DFT results

reaction Mo(PhEt)2* → Mo(PhEt)* + PhEt* on Mo(110) precovered with 4.6 NH per nm², 1.75 nm² cell, PhEt: ethylbenzene
functional: harmonic transition-state theory on r²SCAN+rVV10//rev-vdW-DF2
remark: the same calculation in rev-vdW-DF2 missed its lab check on clean surfaces' barriers; the path may rise further; any barrier to entering the layer is left out; only an estimate, as no saddle converged; may be too fast, as any rise to the separated fragments isn't counted
log10 of the reactive sticking coefficient at 300 °C, neglecting site blocking by the layer: -1.0

the reaction Ir(C2H4)2(acac)* → Ir(C2H4)(acac)* + C2H4* on Ir(211) precovered with 4.4 Al per nm², 1.82 nm² cell, acac: acetylacetonate
functional: harmonic transition-state theory on optB88-vdW//rev-vdW-DF2
remark: the same calculation in rev-vdW-DF2 missed its lab check on clean surfaces' barriers; DFT didn't follow the whole path; may be too fast, as any rise to the separated fragments isn't counted
log10 of the reaction probability per incident gas molecule at 300 °C: 0.0

reaction Ru(C2H5)Cp(CO)2* → Ru(C2H4)Cp(CO)2* + H* on Ru(0001) precovered with 10.1 O per nm², lateral cell area: 1.59 nm²
functional: harmonic transition-state theory on RPBE//rev-vdW-DF2
remark: any barrier to entering the layer is left out; may be too fast, as any rise to the separated fragments isn't counted
log10 of the reactive sticking coefficient at 300 °C, neglecting site blocking by the layer: -21.4

reaction N2H4* → NH2NH* + H* on Rh(111) precovered with 1.3 hfac per nm², 1.57 nm² cell, hfac: hexafluoroacetylacetonate
functional: harmonic transition-state theory on optB88-vdW//rev-vdW-DF2
remark: the same calculation in rev-vdW-DF2 missed its lab check on clean surfaces' barriers; any barrier to entering the layer is left out
log10 of the reactive sticking coefficient at 300 °C, neglecting site blocking by the layer: 0.0